formula; system; theory; remark; Eb/n relative to isolated gas-phase atoms (positive = bound) [eV]; energy to split into supported clusters of 2 and 2 atoms [eV]
In_4 adsorbed on TMS-functionalized α-cristobalite SiO₂(101) (2.4 O-TMS and 2.4 OH groups per nm²); lowest-energy geometry found, no chemical reaction with the support; rev-vdW-DF2; "the same calculation in r2SCAN+rVV10 missed its lab check; may include a change of the surface itself; an atom lies within the surface"; 1.35; 1.84